First-principles data

* AlP (space group F-43m) doped with 7.6×10²⁰ cm⁻³ Cd occupying 3.12% of the Al sublattice, periodically repeated neutral dopants, lattice constants fixed at the undoped r2SCAN values, no SOC: TASK on r²SCAN geometries (remark: not checked against measurements; one dopant per cell can't show mixed charge states) free-hole density normalized to the dopant density (p/N_dop) 1
* F on O's site in amorphous Ga-Zn oxide (Ga:Zn = 1:1), at an O site originally bonded to Ga at 1.86 Å, Ga at 1.87 Å, Zn at 1.93 Å, Fermi level at the conduction band minimum, against ½F2 and ½O2: DFT-HSE06 (remark: a learned potential made the glass; not checked against measurements; one site in one model; includes a lasting rearrangement of the glass) formation energy in charge state -1 -0.42 eV